{"compound": "monoclinic ordered InTe0.25Se0.25S0.5", "space_group": "#6", "system": "two-dimensional (2D) nanosheet, 2 monolayers", "method": "DFT-LDA", "calculated band gap [eV]": 0.96}